Computed values

## Ca2MgWO6 (space group P21/c)
r²SCAN results
b-axis electron effective mass: 1.7 mₑ
electron effective mass in a direction tilted 23 degrees from the a axis: 2.1 mₑ
m$_e$* at 23° from the ab-plane normal: 2.4 mₑ

## CsRbGeO$_2$Se (space group No. 12)
r2SCAN+rVV10 results
hole effective mass at 6 degrees from the direction perpendicular to the ab plane: 2.3 mₑ
hole effective mass along the b axis: 8.1 mₑ
hole effective mass at 6° from the a axis: 9.1 mₑ

## YPa$_2$S$_3$ (yttrium protactinium sulfide) (space group No. 139)
HSE results
calculated bandgap energy: 0.00 eV

## monoclinic Li$_2$MnO$_3$
r2SCAN+U shifted to the HSE06 gap results
RI (long-wavelength limit): 2.19
electronic contribution to the dielectric constant: 4.81
optical constant n at 589 nm: 2.28
static electronic birefringence: 0.148
Δn(589 nm): 0.172
Abbe number V$_d$: 18

## Sr$_2$AgBr$_5$ (strontium silver bromide) (space group No. 15)
r2SCAN+rVV10 results
VB1–VB2 splitting: 0.29 eV

## Sc-Pd-Zn compound ScPd$_2$Zn$_3$ (space group No. 191)
r²SCAN results
magnitude of C$_Q$(Pd): 6.41 MHz
highest pure quadrupole resonance frequency of palladium: 1.92 MHz
electric field gradient V$_{zz}$ at Zn: 6.38 ×10²¹ V/m²
η$_Q$(Zn): 0.56
magnitude of C$_Q$(Zn): 18.8 MHz
highest pure quadrupole resonance frequency of zinc: 5.35 MHz

## Li$_2$TlPuO$_6$ (lithium thallium plutonium oxide) (space group No. 146)
r²SCAN results
heat of formation: -1.92 eV/atom

## Na$_3$Tl$_3$NiBr$_8$ (sodium thallium nickel bromide) (space group No. 166)
r2SCAN+U+rVV10 results
electron occupation of the 6s subshell per thallium atom: 1.9
DOS-weighted average of E − E$_{VBM}$ over occupied Tl 6s states: -3.73 eV
electron occupation of the 6p subshell per thallium atom: 0.8
electron occupation of the 3d subshell per nickel atom: 8.3
DOS-weighted average of E − E$_{VBM}$ over occupied Ni 3d states: -3.92 eV
electron occupation of the 4p subshell per bromine atom: 5.5

## MgPo (space group No. 216)
r2SCAN shifted to the HSE06 gap+SOC results
α at 589 nm (direct transitions only): 5.0 per μm
ideal solar cell efficiency η (thickness L = 0.5 μm, direct absorption): 30.2 %

## Ca$_3$Pd$_2$As$_3$ (calcium palladium arsenide) (space group No. 63)
r²SCAN results
electron occupation of the 4d subshell per palladium atom: 9.4
DOS-weighted average of E − E$_F$ over occupied Pd 4d states: -3.04 eV
electron occupation of the 4s subshell per arsenic atom: 1.7
DOS-weighted average of E − E$_F$ over occupied As 4s states: -10.98 eV
electron occupation of the 4p subshell per arsenic atom: 4.2
DOS-weighted average of E − E$_F$ over occupied As 4p states: -2.86 eV

## Sr3Co2O7 (space group I4/mmm)
r2SCAN+U results
real permittivity ε′ at 633 nm: -1.6
imaginary permittivity ε″ at 633 nm: 11

## Tl2PaNp2Se6 (space group C2/m)
r2SCAN+rVV10 results
electron effective mass m*: 2.90 mₑ